First-principles data

| Compound | Space group | System | Functional | Result |
|---|---|---|---|---|
| Cd1 Pb3 Se4 | P4/mmm | P4mm order | PET-OMat-S (machine-learned potential) | energy relative to the ordered P4/mmm structure 0.000 meV per atom |
| Co1 Ni2 Ru1 | Imm2 | +0.75% uniaxial strain along [001] | DFT (PBEsol) | DOS near EF (about ±0.2 eV) 1.480 states/eV per atom; average band velocity magnitude at EF 2.207 10⁵ m/s; spin polarization P close to the Fermi level -12.65 %; maximum local spin moment 1.539 μ_B; total energy per atom referenced to zero strain 0.454 meV per atom; uniaxial stress σ (positive in tension) 2.220 GPa |